Simulation summary

S solute at the Σ9(221)[11̄0] STGB in fcc Rh (substitutional at a Rh site 0.9 Å from the GB plane, one solute per 0.87 nm²) was studied in r2SCAN meta-GGA (remark: this method missed its lab check; the solute relaxes over 1 Å off that site), where its segregation energy relative to a substitutional site in bulk Rh (negative = favorable segregation) equals -0.85 eV.

Within r2SCAN+rVV10//rev-vdW-DF2, CH₂CHCH(CH₂)O* + O* → CH₂CH(O)CHCH* + OH* on Mo(110) (remark: not checked against measurements) is found to have a reaction energy for separately adsorbed reactants and products of 0.50 eV.

The reaction Mo(CO)6 → MoC6O6(NH2)* (in which the surface's Si-N bond parts, with what it took from the surface in brackets) at a full inhibitor layer of butanal (bound by butanal → C4H8O*; 0.9 per nm²) on a-Si₃N₄ with an areal density of 4.3 per nm² for NH₂ and 4.3 per nm² for NH (in-plane cell area 1.16 nm², pressure of the gas 10 Pa) was studied in transition-state theory on ωB97M-V//r2SCAN+rVV10 (remark: not checked against measurements; from a constrained structure, not a true saddle; its edge-sharing tetrahedra may be unusually reactive; one patch of a glass that a learned potential made; the product can fall back, so it assumes a further step that takes 1 s; the slab has a lower form; with estimated vibrations), where its log10 of the site-normalized net reaction rate in s⁻¹ at 150 °C, with competing channels neglected equals -15.5, its log10 of the site-normalized net reaction rate in s⁻¹ at 250 °C, with competing channels neglected equals -12.6 and its log10 of the site-normalized net reaction rate in s⁻¹ at 350 °C, with competing channels neglected equals -11.1.

Within r2SCAN meta-GGA, Sb on Ga's site in wurtzite GaN [P63mc] (net spin 0 μB at charge +2 and 1 μB at charge +1) (remark: such barriers missed their lab check, and real ones can be far lower) is found to have a classical hole-capture energy barrier from the crossing of the configuration-coordinate curves, initial charge +1 of 0.48 eV.

the gas-phase reaction MoOCl4 + Si(OH)2(OSiH3)2 → Mo(OSi(OH)(OSiH3)2)(OH)Cl4 (second reactant: a molecular model of a geminal silanol; surface modeled: silica) was studied in ωB97X-D3(BJ), where its interatomic distance of the former H–O bond in the product equals 3.61 angstrom, its Mayer bond order (MBO) of the cleaved H–O bond in the product equals 0.00, its r(Mo–O) for the bond formed in the product equals 1.78 angstrom, its Mayer bond order of the product's new molybdenum–oxygen bond equals 1.18, its r(H–O) for the bond formed in the product equals 0.97 angstrom and its Mayer bond order of the product's new hydrogen–oxygen bond equals 0.91.

Within optB88-vdW on rev-vdW-DF2 geometries, an ordered monolayer of the thiol C11H25NS (R-SH → RS* + ½ H2, R = 11-aminoundecyl) on bare Ru(0001) (5.29 molecules per nm², 1 per cell) (remark: not checked against measurements; noisy by about 0.05 eV) is found to have a substrate work function before coating of 5.31 eV.

The reaction Hf(OiPr)4 → Hf(OiPr)3* + OiPr* (Hf(OiPr)4 = tetraisopropoxohafnium) on a-Ta₂O₅ slab with 4.7 surface OH per nm² (in-plane cell area 1.27 nm², pressure of the gas 10 Pa) was studied in transition-state theory on ωB97M-V//r2SCAN+rVV10 (remark: r2SCAN+rVV10 missed its lab check on sticking probabilities; crowded by its periodic images; one patch of a glass that a learned potential made; the adsorbed molecule has a nearly broken bond; the saddle may be that of another motion; the slab has a lower form; with estimated vibrations), where its log10(k/s⁻¹) from the adsorbed state at 250 °C equals 4.2.

Within PBEsol + non-self-consistent spin-orbit coupling on rescaled r2SCAN geometries, an unsupported (110) film with a thickness of 1.79 nm, made of W [#229] (d = 8 ML, current parallel to [11̄1̄], T = 300 K) (remark: not checked against measurements) is found to have a width-normalized ballistic conductance of 23.1 G₀/nm, a Sharvin conductance per unit cross section GSh/A of 1.00 ×10¹⁵ S/m², a ballistic conductance per unit area normalised by its bulk value of 1.15 and a CRTA conductivity divided by the bulk value at identical τ of 0.927.

Within rev-vdW-DF2, BCl₃ on clean NiSi(010) (Pnma setting, b the shortest axis) (not dissociated, surface concentration 0.89E14 cm-2) (remark: the thin slab distorts; the surface is metastable, as it has a lower form; at best metastable, as a reacted form is lower in r2SCAN+rVV10) is found to have a shortest bond length between an Cl atom of the adsorbate and an Ni atom of the surface of 2.38 angstrom.

Within r2SCAN+rVV10//rev-vdW-DF2, monoclinic Pt₃Si (remark: not checked against measurements) is found to have a ΔGf(200 °C), harmonic approximation of -0.530 eV/atom, a ΔGf(300 °C), harmonic approximation of -0.531 eV/atom and a ΔGf(400 °C), harmonic approximation of -0.532 eV/atom.

the (100) face of iridium with one hafnium atom incorporated substitutionally in its first atomic layer was studied in rev-vdW-DF2 (remark: this method missed its lab check on pure metals; the real surface reconstructs, unlike this one), where its formation energy of substitutional Hf on the Ir site (referenced to the elemental solids) equals -2.80 eV and its segregation energy ΔE_seg referenced to a like site 3.8 Å beneath the surface (negative values favour this site) equals -0.56 eV.

the process GeOI₂(g) + e⁻ → GeI₂(g) + O⁺(g) + 2e⁻ was studied in CCSD(T)//ωB97X-D3(BJ) (remark: not checked against measurements), where its thermochemical onset at 0 K equals 17.18 eV.